Computed values

| Crystal | Symmetry | Method | States at the Fermi level [per eV per atom] |
|---|---|---|---|
| Pd2SnS3 | P-3m1 | DFT (r2SCAN) | 0.45 |
| FeRh6Al5 | Cmmm | DFT (r2SCAN) | 0.24 |
| V3W | Cmcm | DFT (r2SCAN) | 1.07 |
| La12AlGe5 | Immm | DFT (r2SCAN) | 0.73 |
| VMoB4 | Immm | DFT (r2SCAN) | 0.42 |
| Ba2PdAg3 | Fmmm | DFT (r2SCAN) | 0.38 |
| NiIrBi6 | C2/m | r2SCAN+rVV10 | 0.45 |
| Ti3FeAl3Ge2 | P-62m | DFT (r2SCAN) | 0.47 |